Simulation summary

compound, symmetry, system, theory, remark, result
the reaction AlCpI* → AlI* + (Cp)* on Al/Cu-terminated η2-CuAl(001) (axes b < c < a), -, -, optB88-vdW//rev-vdW-DF2, the same calculation in rev-vdW-DF2 missed its lab check; an adsorbate has partly split; the saddle has no imaginary mode on a rigid slab, reaction barrier measured from the adsorbed reactant 0.10 eV
rutile GeO2, P42/mnm, "N on O's site next to N on O's site, charge -1, C1 symmetry, local vibrational mode: the highest of 2", HSE06 at r²SCAN's lattice, "its lab check passed, but had no case like this", harmonic wavenumber ν̃ 984 cm-1
Al-terminated D0₂₃-ZrAl3(110) with adsorbed Al(CH3CH(CH2)CH3)2Br, -, -, rev-vdW-DF2, "some starts fell apart, so it may be short-lived", "nearest-neighbor distance from adsorbate Al to surface Al 2.71 Å; shortest interfacial Al–Zr bond, adsorbate Al to surface Zr 2.94 Å; shortest interfacial Br–Al bond, adsorbate Br to surface Al 2.49 Å; shortest interfacial C–Al bond, adsorbate C to surface Al 2.31 Å; intra-adsorbate Al–Br bond length 2.77 Å; maximum Al–C bond distance in the adsorbate 2.17 Å"
InAl3P4, P-43m, "gadolinium replacing aluminum (GdAl), ordered phase of the alloy", r²SCAN with HSE06 band edges, -, sole stable charge state 0.00 e
wurtzite BeO, P6_3mc, "boron replacing beryllium (BBe), spin state with total moment 1 μB for defect charge -2 and 0 μB for defect charge -3, metastable form of the defect at charge -3", HISS, it has rearranged away from the named sites; one charge is never the lowest (negative U); such values missed their lab check, PL band width W(0 K) for hole capture by the -3 state 0.88 eV
Ta2O5 in the amorphous state, -, "reaction Ta-O + CH3OH → Ta-OCH3 + H-O of one molecule with one Ta-O bond, bare site, one typical 2.11 Å bond, target Ta with 6 O neighbors, leaving O with 3 Ta neighbors, angles to the bond 104° and 127°", r²SCAN+rVV10, a learned potential made the glass, Bader atomic charge Q of the attacked tantalum centre 2.95 e; Bader effective charge of the departing O atom -1.26 e
AlN, -, "complex of calcium replacing aluminum and zinc replacing aluminum (CaAl–ZnAl), charge +1, spin 3/2, about Cs symmetry, nucleus: Al with 4 N at 1.86 to 1.90 Å, 1.9 Å from the atom with the most spin, mean of 2 alike, the lower in isotropic coupling's size of 2 such", PBEsol on HSE06 geometries, a state with opposed spins is lower; the ground state is unsure, ²⁷Al CQ 4.91 MHz; spin-up minus spin-down electron count in the atom's Voronoi cell -0.001 electrons
C40 VSi2(0001) / 4 atomic planes of hcp Ru(0001) / C40 VSi2(0001) junction, -, "bottom layer first, 1, 3 and 1 surface cells matched in that order, strain at most 2.2%, close-packed rows parallel", LAK + Landauer transport, the same calculation in r2SCAN missed its lab check on sharp joins of pure metals; an idealized interface, resistance-area product 4.21 fΩ m²; Landauer conductance per unit area 0.1441 ×10¹⁵ S/m²
step CoCl2* + Si* → CoCl* + SiCl* on Si-terminated CoSi2(111) at a pre-existing Si coverage of 16.1 per nm², -, 1.12 nm² surface supercell, harmonic transition-state theory on RPBE//rev-vdW-DF2, "the barrier may be too low, as DFT didn't follow the whole path; DFT didn't follow the whole path", "log₁₀(k_−1/s⁻¹), reverse step, per site with θ = 1 for each reacting adsorbate, T = 300 °C 8.8"
zinc blende AlN with Ca on 12.5% of the cation sites and compensating vacancies on 4.17% of the N sites, -, "stress-free, one quasi-random Al42Ca6N46 cell", DFT-r2SCAN, not checked against measurements, energy relative to the wurtzite phase 109.3 meV per formula unit
reaction SiHCl3* → SiHCl2* + Cl* on Si-terminated NiSi2(111) precovered with 8.7 Cl per nm², -, 1.15 nm² surface supercell, rev-vdW-DF2, "not checked against measurements; the surface itself rearranges; the layer rearranges into a higher form than its reference, and a lower one may exist; an adsorbed state may be short-lived", reaction energy with each species adsorbed separately 1.87 eV
(0001)-oriented β-Si3N4 with 6.0 OH and 6.0 NH surface species per nm², -, "band of the rock of CH3 bonded to N (the 2nd highest in wavenumber of 3 such; 3 modes per cell) at the reacting site after the step O-H* + Hf(NMe2)4 → O-Hf(NMe2)3* + HNMe2, 1.5 nm² supercell", rev-vdW-DF2, not checked against measurements; the product may have lower forms, IR intensity per cell with the field normal to the surface 3.8 km/mol
"conversion of adsorbed SiH2SiH2 to 2 SiH2 adsorbates on the (210) surface of HfSi (Si-terminated, axis order b < c < a)", -, -, rev-vdW-DF2, this method missed its lab check, reaction barrier measured from the adsorbed reactant 0.85 eV
Ir, Fm-3m, "Sn randomly substituted for Ir, 5.8 defects per 100 lattice sites", r²SCAN on PBEsol geometries, -, approx. Ir share of PDOS(EF) 99 %; approx. Sn share of PDOS(EF) 1 %
a Si dangling bond (backed by three O) near the interface of SiO2 on Si(001) (model 2), -, "2.6 Å into the amorphous SiO2 from interface 1, total charge 0, reaction: Si• + NH3 → Si-NH2 + H", HSE06 + transition-state theory with a kT/h prefactor, "one path at one site in one model; the bonds that change differ from those named; the released atom ends up bonded, not free; only one step of a longer route, starting from an intermediate; not checked against measurements", log10(k_rev/s⁻¹) with zero-point energy correction at 125 °C 1.1; log10(k_rev/s⁻¹) with zero-point energy correction at 400 °C 6.2
amorphous In-Ga-Zn oxide (In:Ga:Zn = 4:1:1), -, H on metal at an O vacancy holding two H (charge +2), LAK on r²SCAN geometries, "such values missed their lab check, which had only other elements; a learned potential made the glass; some sites aren't minima in HSE06; some sites include a lasting rearrangement of the glass", "site-averaged ²H NMR quadrupolar coupling magnitude C_Q (7 sites) 0.031 MHz; lowest absolute value of C_Q(²H) across 7 sites 0.018 MHz; largest absolute ²H quadrupole coupling constant C_Q among 7 sites 0.052 MHz; 1σ width of the distribution of ²H quadrupolar coupling (C_Q) magnitudes over 7 sites 0.011 MHz; ²H NQCC magnitude abs(C_Q), averaged over the 3 sites where it is bonded to 2 In 0.035 MHz; ²H NQCC magnitude abs(C_Q), averaged over the 3 sites where it is bonded to 3 In 0.030 MHz"
perovskite SrHfO3 with 1 Bi and 1 K for Sr per 8 formula units, -, "configuration: lowest-energy found, stress: none, space group: Pm, axes: pseudocubic (a ≤ b ≤ c)", r²SCAN+rVV10, not checked against measurements; includes local shifts around the defects, average Hf polar off-centering along a 0.000 Å; average b-axis polar displacement of hafnium atoms 0.000 Å; mean Hf polar displacement along the c axis 0.025 Å
the reaction Rh(CH2CHCHCH2)(Cp)* → Rh(Cp)* + CH2CHCHCH2* on Rh(100), -, -, rev-vdW-DF2, this method missed its lab check; it probably has a faster way to split, apparent activation energy relative to the gas-phase reactant -3.31 eV
Hf on Se's site in free-standing monolayer 2H-MoSe2, -, -, dielectric-dependent range-separated hybrid r²SCAN, such values missed their lab check, (0/+) donor level above the valence band 0.50 eV; donor ionization energy (0/+) 1.94 eV; CTL (+1/0) w.r.t. vacuum -5.49 eV
amorphous InGaZnO4 surface with 6.9 OH groups per nm², -, "band of the Ga-O stretch of O bonded to Ga and W (mixed with the W-O stretch of O bonded to Ga and W; one mode per cell) at the reacting site after the step O-H* + O-WF5* → (O)2WF4* + HF (earlier: WF6 binds at O-H and loses F as HF), 1.2 nm² supercell", DFT-PBEsol, "one small patch, and a learned potential made the glass; the product may have lower forms", d_avg of the bonds involved in the stretching mode 1.843 Å
reaction Mo((CH3)3CN)2Cl2* → Mo(CH3C(CH2)(CH3)N)((CH3)3CN)Cl2* + H* on Mo(110) precovered with 3.4 C2H5 per nm², -, 1.75 nm² surface supercell, rev-vdW-DF2, -, "dTS(C-H), breaking bond 1.52 Å; ν_imag of the transition state (magnitude, slab frozen) 1038 cm-1; total net Bader charge of the adsorbed species in the TS geometry -2.42 e; change in forward activation energy on including zero-point energy -0.17 eV"
In-Ga-O in the amorphous phase (In:Ga at. ratio 3:1), -, "Ga atom (bonded to 4 O; 2.90 Å from the defect) at interstitial H (charge -1; as H on metal; nearest metals Ga at 1.6 Å, Ga at 2.9 Å, In at 2.9 Å, In at 3.0 Å and Ga at 3.2 Å)", DFT-r2SCAN, such values missed their lab check; a learned potential made the glass; usually not the lowest form at this charge, NQCC C_Q for Ga-71 15.5 MHz; asymmetry ηQ of the quadrupole coupling tensor 0.69
C, Fd-3m, "V_C at the 90° Shockley partial dislocation line, Burgers vector 1/6⟨112⟩, line along ⟨110⟩, glide plane (111), core structure: glide set, with the double-period reconstruction, one defect per 10.1 Å of line", HSE06 on r²SCAN geometries, not checked against measurements, "stable q (core site, EF − EV = Eg/2) 0.00 e; stable q (bulk site, EF − EV = Eg/2) -1 e; Fermi level above the bulk VBM at which the defect at the core changes between charge states +1 and 0 0.27 eV; Fermi level above the bulk VBM at which the defect at the core changes between charge states 0 and -1 2.81 eV; Fermi level above the bulk VBM at which the defect at the core changes between charge states -1 and -2 4.13 eV; ε(+2/+1) − E_VBM in the bulk 0.24 eV"
gaseous SiH2, -, name: silylene, G0W0@ωB97X-D3(BJ)//ωB97X-D3(BJ), -, "ionisation energy of occupied level 1, counted from the highest, degenerate levels grouped 9.5 eV; ionisation energy of occupied level 2, counted from the highest, degenerate levels grouped 12.2 eV; ionisation energy of occupied level 3, counted from the highest, degenerate levels grouped 17.3 eV"
Cl adsorbed on free-standing single-layer 2H-WTe2, -, -, rev-vdW-DF2, such values missed their lab check, (0/+) donor level above the valence band -0.04 eV; donor ionization energy (0/+) 1.13 eV; CTL (+1/0) w.r.t. vacuum -4.93 eV; acceptor ionization energy (−/0) 0.36 eV; (−/0) acceptor level below the conduction band 0.73 eV; CTL (0/-1) w.r.t. vacuum -4.53 eV
Si0.5Ge0.5(100) p(2×2) buckled-dimer surface with 8.2 H atoms nm⁻² adsorbed on the initially clean surface, -, "reaction H(g) → H(surface), surface unit cell of 1.23 nm²", RPBE//r²SCAN+rVV10, "r2SCAN+rVV10 missed its lab check on metals; a rebuilt layer, which a real surface needn't reach; one random arrangement of the alloy", mean ΔE_rxn from zero up to this coverage -2.75 eV
In-Zn-O in the amorphous phase (In:Zn at. ratio 2:1), -, "O atom (bonded to 2 In and 2 Zn; 3.43 Å from the defect) at interstitial H (charge -1; as a hydroxyl; nearest metals Zn at 2.4 Å, In at 2.5 Å, Zn at 2.8 Å, Zn at 2.8 Å and Zn at 2.9 Å)", DFT-r2SCAN, "not checked against measurements; a learned potential made the glass; it may ionize in a larger cell; metals trap two of the electrons, and in HSE06 such forms are almost never as stable as charge +1; includes a lasting rearrangement of the glass; without the cell's charged background, about 0.2 eV higher per unit of positive charge; with the core hole its sign may differ", "initial-state chemical shift of the O 1s binding energy from its mean in the defect-free film 0.04 eV; O 1s binding energy shift in the initial-state approximation, relative to the same atom without the defect -0.42 eV"
In-Zn-O in the amorphous phase (In:Zn at. ratio 5:1), -, "In atom (bonded to 6 O at 2.07 to 2.63 Å), quenched, defect-free, sample ID 5", r²SCAN with semicore states, "such values missed their lab check, which had only other elements; a learned potential made the glass", ¹¹⁵In quadrupolar coupling constant C_Q -209 MHz
WC, P-6m2, "WC-type, [0001] tension under a constant hydrostatic pressure of 4 GPa, other stress components relaxed, stress and strain relative to the hydrostatic state", DFT-r2SCAN, -, volume change at 1% tensile strain 0.6 %; volume change at 2.5% tensile strain 1.6 %; volume change at 5% tensile strain 3.3 %; volume change at 7.5% tensile strain 5.0 %; volume change at 10% tensile strain 6.6 %; volume change at 12.5% tensile strain 8.3 %
"OH-covered monoclinic HfO2(-111) (2.3 terminal OH nm⁻², 2.3 bridging OH nm⁻²)", -, "band of the antisymmetric deformation of CH3 bonded to C (4 modes per cell) at the reacting site after the step O-H* + GaEt3 → O-GaEt2* + C2H6, 1.3 nm² supercell", r²SCAN+rVV10, such values missed their lab check in r2SCAN+rVV10; the product may have lower forms, intensity-weighted band center in the harmonic approximation 1484 cm-1; harmonic wavenumber with deuterium substituted for hydrogen 1070 cm-1
Ge(111) with every top Ge atom bearing a single H, -, "etch step I(g) → I (on its neighbour Ge), with the surface's Ge-Ge (the named bond) parted, which frees GeI3 (the first reaction of I• near the Ge-Ge back bond of (*Ge)GeI3), surface unit cell of 1.25 nm²", transition-state theory on RPBE//r²SCAN+rVV10, r2SCAN+rVV10 missed its lab check on barriers; a barrierless path may exist; a lower path may exist; another bond may react more easily; semilocal DFT tends to lower or remove radicals' barriers; without the halogen atom's spin-orbit coupling, "lg(r/s⁻¹) per free surface site at 25 °C, starting from the gas at a pressure of 1 Torr -3.6; lg(r/s⁻¹) per free surface site at 250 °C, starting from the gas at a pressure of 1 Torr -0.3; lg(r/s⁻¹) per free surface site at 600 °C, starting from the gas at a pressure of 1 Torr 1.5"
MgZn3Se4, P-43m, "tin replacing magnesium (SnMg), ordered phase of the alloy", G₀W₀@r²SCAN + r²SCAN relaxation energies, the host's gap may be too narrow; not converged with the cell's size; not checked against measurements, (+/2+) double donor level above the valence band 1.59 eV; (0/+) donor level above the valence band 1.91 eV